formula	space group	system	functional	result
MgInAlO4	R3m, rhombohedral	-	PBE	hole effective mass m_h* harmonically averaged over directions 2.563 m0
TiAl2	Cmmm	(010) surface, 12.1 Å film	EAM (force field)	surface energy γ 1.1 J/m²